DFT results

Crystal, Space group, Functional, Remark, Computed onset above band gap [eV], Onset of direct absorption at 10 per μm [eV], Direct absorption at 589 nm [per μm], Efficiency of an ideal solar cell 0.5 μm thick by direct absorption [%]
Sm3SbO3, C2/m, r²SCAN shifted to the HSE06 gap, 4f levels left out, 0.53, 1.67, 14, 18.7
C34H26F2N10O4Pd, P-1, r²SCAN+rVV10 shifted to the HSE06 gap, -, 0.04, 2.29, 0.00, 18.9
Cs2MgZnP2, Ibam, r²SCAN+rVV10 shifted to the HSE06 gap, -, 0.76, 2.95, 0.77, 15.5
Tl2PrNdS4, P2/m, r²SCAN+rVV10 shifted to the HSE06 gap, 4f levels left out, 0.84, 3.80, 0.00, 3.4
Rb2OsI2Br4, Fmmm, r²SCAN+rVV10 shifted to the HSE06 gap, -, 0.96, 2.29, 0.52, 11.3
CaCuSeF, P4/nmm, r²SCAN shifted to the HSE06 gap, -, 0.05, 3.55, 0.00, 10.6
CaPdAs, Pnma, r²SCAN shifted to the HSE06 gap, -, 0.23, 0.77, 65, 11.2
K2HgNpCl6, R3, r²SCAN+rVV10 shifted to the HSE06 gap, -, 0.05, 3.75, 0.00, 6.9
Sr3CoN3, P63/m, r²SCAN shifted to the HSE06 gap, -, 0.05, 1.71, 24, 32.0
PtSe2Br6, P-1, r²SCAN+rVV10 shifted to the HSE06 gap, -, 0.02, 2.66, 0.00, 13.3
TlNiFe2Cl8, Cm, r²SCAN+U+rVV10 shifted to the HSE06 gap, -, 0.18, 3.19, 0.00, 11.5
TlCuSbBr6, C2, r²SCAN+rVV10 shifted to the HSE06 gap, -, 0.05, 1.73, 4.9, 31.9
Rb2BaOsO6, R-3, r²SCAN shifted to the HSE06 gap, -, 0.52, 3.27, 0.00, 7.8
CuFeTeO6, P42nm, r²SCAN+U shifted to the HSE06 gap, -, 0.16, 1.82, 15, 24.6
SnSeS, Pmn21, r²SCAN+rVV10 shifted to the HSE06 gap, -, 0.66, 2.57, 1.6, 15.4
red lead (Pb3O4), -, r²SCAN shifted to the HSE06 gap, -, 0.09, 3.69, 0.00, 17.5